Simulation summary

formula & space group & functional & result \\
\hline
NaHoNiWO$_6$ & No. 4 & r²SCAN+U & rms displacement of Na along the a axis at 298 K 0.106 Å; root-mean-square displacement of sodium atoms along b at 298 K 0.111 Å; u$_{rms}$ of Na along c at 298 K 0.112 Å; rms displacement of Ho along the a axis at 298 K 0.066 Å; root-mean-square displacement of holmium atoms along b at 298 K 0.063 Å; u$_{rms}$ of Ho along c at 298 K 0.067 Å \\
BaSr$_2$CuF$_8$ & No. 2 & r2SCAN & rms displacement of Cu along the a axis at 298 K 0.131 Å; root-mean-square displacement of copper atoms along b at 298 K 0.109 Å; u$_{rms}$ of Cu along c at 298 K 0.101 Å; rms displacement of F along the a axis at 298 K 0.133 Å; root-mean-square displacement of fluorine atoms along b at 298 K 0.129 Å; u$_{rms}$ of F along c at 298 K 0.129 Å \\
MgSi(BO$_3$)$_2$ & No. 148 & r2SCAN & u$_{rms}$ of Mg along c at 298 K 0.069 Å; u$_{rms}$ of Mg perpendicular to c at 298 K 0.070 Å; u$_{rms}$ of Si along c at 298 K 0.057 Å; u$_{rms}$ of Si perpendicular to c at 298 K 0.050 Å; u$_{rms}$ of B along c at 298 K 0.068 Å; u$_{rms}$ of B perpendicular to c at 298 K 0.055 Å \\
Sc$_2$OSe$_2$ & No. 12 & r2SCAN & rms displacement of Se along the a axis at 298 K 0.090 Å; root-mean-square displacement of selenium atoms along b at 298 K 0.075 Å; u$_{rms}$ of Se along c at 298 K 0.090 Å \\
CdRhF$_6$ & No. 148 & r2SCAN & u$_{rms}$ of Cd along c at 298 K 0.121 Å; u$_{rms}$ of Cd perpendicular to c at 298 K 0.136 Å; u$_{rms}$ of Rh along c at 298 K 0.101 Å; u$_{rms}$ of Rh perpendicular to c at 298 K 0.110 Å; u$_{rms}$ of F along c at 298 K 0.156 Å; u$_{rms}$ of F perpendicular to c at 298 K 0.150 Å \\
MgZnTi2O6 & R3 & r2SCAN & u$_{rms}$ of Mg along c at 298 K 0.073 Å; u$_{rms}$ of Mg perpendicular to c at 298 K 0.073 Å; u$_{rms}$ of Zn along c at 298 K 0.087 Å; u$_{rms}$ of Zn perpendicular to c at 298 K 0.075 Å; u$_{rms}$ of Ti along c at 298 K 0.064 Å; u$_{rms}$ of Ti perpendicular to c at 298 K 0.064 Å \\
La$_2$MoO$_6$ & No. 14 & r2SCAN & rms displacement of La along the a axis at 298 K 0.105 Å; root-mean-square displacement of lanthanum atoms along b at 298 K 0.082 Å; u$_{rms}$ of La along c at 298 K 0.096 Å; rms displacement of Mo along the a axis at 298 K 0.083 Å; root-mean-square displacement of molybdenum atoms along b at 298 K 0.081 Å; u$_{rms}$ of Mo along c at 298 K 0.093 Å \\
VNiP & No. 62 & r2SCAN & rms displacement of P along the a axis at 298 K 0.060 Å; root-mean-square displacement of phosphorus atoms along b at 298 K 0.059 Å; u$_{rms}$ of P along c at 298 K 0.062 Å \\
BaCa$_4$Se$_5$ & No. 12 & r²SCAN+rVV10 & rms displacement of Se along the a axis at 298 K 0.094 Å; root-mean-square displacement of selenium atoms along b at 298 K 0.094 Å; u$_{rms}$ of Se along c at 298 K 0.094 Å \\
Ba$_2$CuIrO$_6$ & No. 87 & r2SCAN & u$_{rms}$ of Ba along c at 298 K 0.089 Å; u$_{rms}$ of Ba perpendicular to c at 298 K 0.077 Å; u$_{rms}$ of Cu along c at 298 K 0.108 Å; u$_{rms}$ of Cu perpendicular to c at 298 K 0.066 Å; u$_{rms}$ of Ir along c at 298 K 0.063 Å; u$_{rms}$ of Ir perpendicular to c at 298 K 0.056 Å \\
Ba$_3$Sc$_2$O$_6$ & No. 139 & r2SCAN & u$_{rms}$ of Ba along c at 298 K 0.080 Å; u$_{rms}$ of Ba perpendicular to c at 298 K 0.084 Å; u$_{rms}$ of Sc along c at 298 K 0.072 Å; u$_{rms}$ of Sc perpendicular to c at 298 K 0.068 Å; u$_{rms}$ of O along c at 298 K 0.106 Å; u$_{rms}$ of O perpendicular to c at 298 K 0.097 Å \\
Sr$_2$VO$_4$Cl & No. 57 & r2SCAN & rms displacement of O along the a axis at 298 K 0.099 Å; root-mean-square displacement of oxygen atoms along b at 298 K 0.097 Å; u$_{rms}$ of O along c at 298 K 0.104 Å; rms displacement of Cl along the a axis at 298 K 0.141 Å; root-mean-square displacement of chlorine atoms along b at 298 K 0.166 Å; u$_{rms}$ of Cl along c at 298 K 0.108 Å \\
TbMoB$_4$ & No. 55 & r2SCAN & rms displacement of B along the a axis at 298 K 0.059 Å; root-mean-square displacement of boron atoms along b at 298 K 0.058 Å; u$_{rms}$ of B along c at 298 K 0.063 Å \\
LiSrC3O3N3 & C2/c & r2SCAN & rms displacement of N along the a axis at 298 K 0.085 Å; root-mean-square displacement of nitrogen atoms along b at 298 K 0.082 Å; u$_{rms}$ of N along c at 298 K 0.122 Å \\
Ca$_2$AlMoO$_6$ & No. 14 & r²SCAN+U & rms displacement of Ca along the a axis at 298 K 0.081 Å; root-mean-square displacement of calcium atoms along b at 298 K 0.082 Å; u$_{rms}$ of Ca along c at 298 K 0.081 Å; rms displacement of Al along the a axis at 298 K 0.061 Å; root-mean-square displacement of aluminum atoms along b at 298 K 0.059 Å; u$_{rms}$ of Al along c at 298 K 0.059 Å \\
BaSrGe & No. 62 & r2SCAN & rms displacement of Ba along the a axis at 298 K 0.138 Å; root-mean-square displacement of barium atoms along b at 298 K 0.155 Å; u$_{rms}$ of Ba along c at 298 K 0.140 Å; rms displacement of Sr along the a axis at 298 K 0.133 Å; root-mean-square displacement of strontium atoms along b at 298 K 0.117 Å; u$_{rms}$ of Sr along c at 298 K 0.125 Å \\
La$_4$Si$_2$O$_7$S$_3$ & No. 141 & r2SCAN & u$_{rms}$ of La along c at 298 K 0.074 Å; u$_{rms}$ of La perpendicular to c at 298 K 0.080 Å; u$_{rms}$ of Si along c at 298 K 0.073 Å; u$_{rms}$ of Si perpendicular to c at 298 K 0.065 Å; u$_{rms}$ of O along c at 298 K 0.087 Å; u$_{rms}$ of O perpendicular to c at 298 K 0.093 Å \\
Bi$_2$MgF$_{12}$ & No. 2 & r²SCAN+rVV10 & rms displacement of F along the a axis at 298 K 0.131 Å; root-mean-square displacement of fluorine atoms along b at 298 K 0.131 Å; u$_{rms}$ of F along c at 298 K 0.136 Å \\
Sc3SbTe2 & Immm & r²SCAN+rVV10 & rms displacement of Te along the a axis at 298 K 0.093 Å; root-mean-square displacement of tellurium atoms along b at 298 K 0.091 Å; u$_{rms}$ of Te along c at 298 K 0.091 Å \\
Sr4BiNTe & I4mm & r²SCAN+rVV10 & u$_{rms}$ of Te along c at 298 K 0.098 Å; u$_{rms}$ of Te perpendicular to c at 298 K 0.112 Å \\
CsLuCdTe$_3$ & No. 63 & r²SCAN+rVV10 & rms displacement of Cd along the a axis at 298 K 0.127 Å; root-mean-square displacement of cadmium atoms along b at 298 K 0.153 Å; u$_{rms}$ of Cd along c at 298 K 0.115 Å; rms displacement of Te along the a axis at 298 K 0.115 Å; root-mean-square displacement of tellurium atoms along b at 298 K 0.124 Å; u$_{rms}$ of Te along c at 298 K 0.112 Å \\
Sr$_6$Te$_3$Se$_2$S & No. 12 & r²SCAN+rVV10 & rms displacement of Se along the a axis at 298 K 0.099 Å; root-mean-square displacement of selenium atoms along b at 298 K 0.098 Å; u$_{rms}$ of Se along c at 298 K 0.099 Å; rms displacement of S along the a axis at 298 K 0.101 Å; root-mean-square displacement of sulfur atoms along b at 298 K 0.103 Å; u$_{rms}$ of S along c at 298 K 0.104 Å \\
Ag$_2$GeO$_3$ (silver metagermanate) & No. 36 & r2SCAN & rms displacement of Ag along the a axis at 298 K 0.166 Å; root-mean-square displacement of silver atoms along b at 298 K 0.158 Å; u$_{rms}$ of Ag along c at 298 K 0.167 Å; rms displacement of Ge along the a axis at 298 K 0.112 Å; root-mean-square displacement of germanium atoms along b at 298 K 0.081 Å; u$_{rms}$ of Ge along c at 298 K 0.090 Å \\
C$_4$H$_4$CdN$_{10}$ & No. 60 & r²SCAN+rVV10 & rms displacement of N along the a axis at 298 K 0.129 Å; root-mean-square displacement of nitrogen atoms along b at 298 K 0.107 Å; u$_{rms}$ of N along c at 298 K 0.114 Å; rms displacement of H along the a axis at 298 K 0.207 Å; root-mean-square displacement of hydrogen atoms along b at 298 K 0.171 Å; u$_{rms}$ of H along c at 298 K 0.167 Å \\
Na2PtSe2 & Cmc21 & r2SCAN & rms displacement of Se along the a axis at 298 K 0.096 Å; root-mean-square displacement of selenium atoms along b at 298 K 0.121 Å; u$_{rms}$ of Se along c at 298 K 0.106 Å \\
SrCaZnAs$_2$ & No. 36 & r²SCAN+rVV10 & rms displacement of Zn along the a axis at 298 K 0.091 Å; root-mean-square displacement of zinc atoms along b at 298 K 0.105 Å; u$_{rms}$ of Zn along c at 298 K 0.117 Å; rms displacement of As along the a axis at 298 K 0.081 Å; root-mean-square displacement of arsenic atoms along b at 298 K 0.089 Å; u$_{rms}$ of As along c at 298 K 0.105 Å \\
CaIn$_2$S$_4$ (calcium indium sulfide) & No. 66 & r2SCAN & rms displacement of S along the a axis at 298 K 0.107 Å; root-mean-square displacement of sulfur atoms along b at 298 K 0.123 Å; u$_{rms}$ of S along c at 298 K 0.110 Å \\
Ca$_2$ZnN$_2$ & No. 139 & r2SCAN & u$_{rms}$ of Ca along c at 298 K 0.078 Å; u$_{rms}$ of Ca perpendicular to c at 298 K 0.080 Å; u$_{rms}$ of Zn along c at 298 K 0.070 Å; u$_{rms}$ of Zn perpendicular to c at 298 K 0.091 Å; u$_{rms}$ of N along c at 298 K 0.077 Å; u$_{rms}$ of N perpendicular to c at 298 K 0.089 Å \\
double perovskite Sr$_2$LuIrO$_6$ & - & r2SCAN & rms displacement of Ir along the a axis at 298 K 0.051 Å; root-mean-square displacement of iridium atoms along b at 298 K 0.052 Å; u$_{rms}$ of Ir along c at 298 K 0.051 Å; rms displacement of O along the a axis at 298 K 0.088 Å; root-mean-square displacement of oxygen atoms along b at 298 K 0.092 Å; u$_{rms}$ of O along c at 298 K 0.089 Å \\
InSnMoO$_6$ & No. 102 & r²SCAN+U & u$_{rms}$ of O along c at 298 K 0.067 Å; u$_{rms}$ of O perpendicular to c at 298 K 0.079 Å \\
BN & P-6m2 & r²SCAN+rVV10 & u$_{rms}$ of B along c at 298 K 0.117 Å; u$_{rms}$ of B perpendicular to c at 298 K 0.052 Å; u$_{rms}$ of N along c at 298 K 0.128 Å; u$_{rms}$ of N perpendicular to c at 298 K 0.049 Å \\
stannite-type CZGeSe & - & r2SCAN & u$_{rms}$ of Cu along c at 298 K 0.130 Å; u$_{rms}$ of Cu perpendicular to c at 298 K 0.126 Å; u$_{rms}$ of Zn along c at 298 K 0.119 Å; u$_{rms}$ of Zn perpendicular to c at 298 K 0.113 Å; u$_{rms}$ of Ge along c at 298 K 0.092 Å; u$_{rms}$ of Ge perpendicular to c at 298 K 0.091 Å \\